Simulation summary

Calculations on Cd on Mg's site in MgO in Fm-3m (neutral) with r²SCAN + T-matrix and Boltzmann transport (remark: this method missed its lab check) yield a 300 K lattice thermal conductivity at a defect density of 1E17 cm-3 of 53.7 W/mK, a lattice thermal conductivity at 300 K for a defect concentration of 1 × 10¹⁸ cm⁻³ of 53.5 W/mK, a κ_lat(300 K) at a defect concentration of 1×10¹⁹ cm⁻³ of 51.3 W/mK, a lattice thermal conductivity κ_L (300 K, 1e20 defects/cm³) of 40.8 W/mK and a phonon thermal conductivity at 300 K and a defect density of 1 × 10²¹ cm⁻³ of 19.2 W/mK.

Calculations on Ir_Al in sapphire (aluminum(III) oxide) (charge state 0, orientational average) with r²SCAN + T-matrix and Boltzmann transport (remark: this method missed its lab check) yield a 300 K lattice thermal conductivity at a defect density of 1E17 cm-3 of 39.5 W/mK, a lattice thermal conductivity at 300 K for a defect concentration of 1 × 10¹⁸ cm⁻³ of 39.1 W/mK, a κ_lat(300 K) at a defect concentration of 1×10¹⁹ cm⁻³ of 36.4 W/mK, a lattice thermal conductivity κ_L (300 K, 1e20 defects/cm³) of 25.7 W/mK and a phonon thermal conductivity at 300 K and a defect density of 1 × 10²¹ cm⁻³ of 10.9 W/mK.

With r²SCAN + T-matrix and Boltzmann transport, we obtain for Hf_Zn in wurtzite zinc monoxide (q = +2, w/o free-carrier scattering, directional avg.) (remark: this method missed its lab check on dopants that give free carriers; the defect's scattering is probably a little low; the change in the bonds probably reaches beyond the atoms calculated) a 300 K lattice thermal conductivity at a defect density of 1E17 cm-3 of 48.0 W/mK, a lattice thermal conductivity at 300 K for a defect concentration of 1 × 10¹⁸ cm⁻³ of 47.1 W/mK, a κ_lat(300 K) at a defect concentration of 1×10¹⁹ cm⁻³ of 41.5 W/mK, a lattice thermal conductivity κ_L (300 K, 1e20 defects/cm³) of 24.9 W/mK and a phonon thermal conductivity at 300 K and a defect density of 1 × 10²¹ cm⁻³ of 8.43 W/mK.

With HSE06 (partly with r²SCAN force constants) + T-matrix and Boltzmann transport, we obtain for Mg_Si in beta-trisilicon tetranitride (neutral charge state, spin moment 2 μ_B, defect density 1×10²⁰ cm⁻³, orientationally averaged) (remark: the same calculation in r2SCAN missed its lab check; leaves out scattering by the defect's spin or reorientation; this method makes the pure crystal's conductivity far too high; the force constants are rough) a κ_lat at 300 K with the defects modeled as pure mass disorder of 202 W/mK and a phonon thermal conductivity at 300 K with defect-induced force-constant changes but no mass difference of 70.5 W/mK.

Calculations on Ce_C in diamond (carbon) (defect charge +2, carrier-phonon scattering not included) with HSE06 (partly with r²SCAN force constants) + T-matrix and Boltzmann transport (remark: the same calculation in r2SCAN missed its lab check on dopants that give free carriers; rough, as it's largely extrapolated to long waves; from a small supercell, whose images affect the defect strongly) yield a phonon thermal conductivity at 300 K and a defect density of 1 × 10²¹ cm⁻³ of 97.1 W/mK.

With PBEsol (partly with r²SCAN force constants) + T-matrix and Boltzmann transport, we obtain for Pt on Si's site in diamond cubic Si in Fd-3m (charge +1, 1 unpaired electron, no free-carrier scattering) (remark: the same calculation in r2SCAN missed its lab check on dopants that give free carriers; leaves out scattering by the defect's spin or reorientation; rough, as it's largely extrapolated to long waves; rough, as its electronic state depends on the k-points) a phonon thermal conductivity at 300 K and a defect density of 1 × 10²¹ cm⁻³ of 10.3 W/mK.

Calculations on B_C in 4H-carborundum (4H, C(k) site, q = -1, free-carrier scattering neglected, directionally averaged) with PBEsol (partly with r²SCAN force constants) + T-matrix and Boltzmann transport (remark: the same calculation in r2SCAN missed its lab check on dopants that give free carriers; the defect's scattering is probably a little low; the change in the bonds probably reaches beyond the atoms calculated) yield a 300 K lattice thermal conductivity at a defect density of 1E17 cm-3 of 425 W/mK, a lattice thermal conductivity at 300 K for a defect concentration of 1 × 10¹⁸ cm⁻³ of 425 W/mK, a κ_lat(300 K) at a defect concentration of 1×10¹⁹ cm⁻³ of 421 W/mK, a lattice thermal conductivity κ_L (300 K, 1e20 defects/cm³) of 388 W/mK and a phonon thermal conductivity at 300 K and a defect density of 1 × 10²¹ cm⁻³ of 269 W/mK.

With HSE06 (partly with r²SCAN force constants) + T-matrix and Boltzmann transport, we obtain for In_Be in wurtzite beryllium monoxide in P63mc, hexagonal (+1 charge state, 1 × 10²⁰ defects per cm³, excluding scattering by free carriers, isotropic average) (remark: the same calculation in r2SCAN missed its lab check on dopants that give free carriers; the defect's scattering is probably a little low; from a small supercell, whose images affect the defect strongly) a κ_L (300 K, boundary MFP 20 nm) of 44.6 W/mK, a κ_L (300 K, boundary MFP 100 nm) of 93.4 W/mK and a κ_L (300 K, boundary MFP 1000 nm) of 134 W/mK.

Calculations on C_O in baddeleyite-type hafnium(IV) oxide (threefold-coordinated O site, charge state +4, C relaxed off-site into an interstitial–vacancy-like configuration, free-carrier scattering neglected, defect concentration 1×10²⁰ cm⁻³, directionally averaged) with r²SCAN + T-matrix and Boltzmann transport (remark: this method missed its lab check on dopants that give free carriers; the defect's scattering is probably a little low; the host's anharmonic force constants fit less well than usual) yield a κ_L (300 K, boundary MFP 20 nm) of 4.15 W/mK, a κ_L (300 K, boundary MFP 100 nm) of 5.87 W/mK and a κ_L (300 K, boundary MFP 1000 nm) of 7.94 W/mK.

Calculations on Sc_In in rhombohedral IGZO in R3m, rhombohedral (ordered cell, neutral defect density 1e20 cm⁻³) with HSE06 (partly with r²SCAN force constants) + T-matrix and Boltzmann transport (remark: the same calculation in r2SCAN missed its lab check; the real, disordered material conducts heat much less well) yield a phonon thermal conductivity normal to the c-axis at 300 K of 26.7 W/mK and a c-axis lattice thermal conductivity κ_L at 300 K of 18.9 W/mK.

Calculations on Si_P in 3C-gallium monophosphide (charge state -1, free-carrier scattering neglected, defect concentration 1 × 10²⁰ cm⁻³) with r²SCAN + T-matrix and Boltzmann transport (remark: this method missed its lab check on dopants that give free carriers) yield a κ_lat at 300 K with the defects modeled as pure mass disorder of 104 W/mK.

Calculations on Ag_In in zinc-blende indium monophosphide in F-43m, cubic (charge state -2, free-carrier scattering neglected, defect concentration 1 × 10²⁰ cm⁻³) with PBEsol (partly with r²SCAN force constants) + T-matrix and Boltzmann transport (remark: the same calculation in r2SCAN missed its lab check on dopants that give free carriers; the change in the bonds probably reaches beyond the atoms calculated) yield a κ_lat at 300 K with the defects modeled as pure mass disorder of 50.4 W/mK.

With PBEsol (partly with r²SCAN force constants) + T-matrix and Boltzmann transport, we obtain for Zn_In in zinc-blende indium monoarsenide (charge state -1, free-carrier scattering neglected, defect concentration 1 × 10²⁰ cm⁻³) (remark: the same calculation in r2SCAN missed its lab check on dopants that give free carriers; the change in the bonds probably reaches beyond the atoms calculated; the host's gap nearly or wholly closes in this functional) a κ_lat at 300 K with the defects modeled as pure mass disorder of 18.7 W/mK.

Calculations on Sb_Ge in germanium-I (defect charge +1, carrier-phonon scattering not included) with PBEsol (partly with r²SCAN force constants) + T-matrix and Boltzmann transport (remark: the same calculation in r2SCAN missed its lab check on dopants that give free carriers; the host's gap nearly or wholly closes in this functional) yield a 300 K lattice thermal conductivity at a defect density of 1E17 cm-3 of 49.9 W/mK, a lattice thermal conductivity at 300 K for a defect concentration of 1 × 10¹⁸ cm⁻³ of 49.8 W/mK, a κ_lat(300 K) at a defect concentration of 1×10¹⁹ cm⁻³ of 48.6 W/mK, a lattice thermal conductivity κ_L (300 K, 1e20 defects/cm³) of 41.6 W/mK and a phonon thermal conductivity at 300 K and a defect density of 1 × 10²¹ cm⁻³ of 25.7 W/mK.

With HSE06 (partly with r²SCAN force constants) + T-matrix and Boltzmann transport, we obtain for Na_Ga in corundum-type gallium sesquioxide (-2 charge state, 1 × 10²⁰ defects per cm³, excluding scattering by free carriers, isotropic average) (remark: the same calculation in r2SCAN missed its lab check on dopants that give free carriers; the defect's scattering is probably a little low) a κ_L (300 K, boundary MFP 20 nm) of 5.32 W/mK, a κ_L (300 K, boundary MFP 100 nm) of 8.01 W/mK and a κ_L (300 K, boundary MFP 1000 nm) of 11.6 W/mK.

Calculations on Sn_Al in zinc-blende aluminum monophosphide (charge state +1, free-carrier scattering neglected, defect concentration 1 × 10²⁰ cm⁻³) with PBEsol (partly with r²SCAN force constants) + T-matrix and Boltzmann transport (remark: the same calculation in r2SCAN missed its lab check on dopants that give free carriers; the defect's scattering is probably a little low) yield a κ_L (300 K, boundary MFP 20 nm) of 9.63 W/mK, a κ_L (300 K, boundary MFP 100 nm) of 18.1 W/mK and a κ_L (300 K, boundary MFP 1000 nm) of 27.5 W/mK.